Pb2Ca7Ge7F48 [R3, no. 146]
functional: r²SCAN
formation energy: -3.14 eV per atom

TiRu2OsAl2 [P-3m1]
functional: r²SCAN
formation energy: -0.73 eV per atom

CsLaNb2O7 [Pmc21]
functional: r²SCAN
formation energy: -3.11 eV per atom

Pd2PtGa [P4/mbm]
functional: r²SCAN
formation energy: -0.48 eV per atom

Au2CuZr6 [Fmmm, no. 69]
functional: GGA-PBEsol
formation energy: -0.33 eV per atom

beryllium bicarbonate [C2/c, no. 15]
functional: r²SCAN+rVV10
formation energy: -1.60 eV per atom

Si3SbAs2 [C2/m, no. 12]
functional: r²SCAN+D4
formation energy: -0.02 eV per atom

Ru6Mn5Sb5 [I-4, no. 82]
functional: r²SCAN
formation energy: -0.21 eV per atom

SnBeLiPN4 [Pc, no. 7]
functional: r²SCAN
formation energy: -0.73 eV per atom

OsSbS [P2_1/c, no. 14]
functional: r²SCAN+rVV10
formation energy: -0.35 eV per atom

W9TeO30 [P21]
functional: HSE
formation energy: -1.98 eV per atom

AlHg2Pt5Si7 [R3m, no. 160]
functional: r²SCAN
formation energy: -0.47 eV per atom